Simulation summary

1. C5 Mo1 Si4 in R3m, rhombohedral, +1% biaxial strain in the (0001) plane, other dimensions held: DFT-LDA density of states within about 0.2 eV of the Fermi energy 0.134 states/eV per atom